We ran DD-RSH-CAM on interstitial Ta in zinc-blende GaAs (F-43m) and found that its distance between Ta and its nearest neighbor Ga in the +2 charge state is 2.67 Å, its distance between Ta and its nearest neighbor Ga in the +1 charge state is 2.54 Å and its distance between Ta and its nearest neighbor Ga in the 0 charge state is 2.53 Å.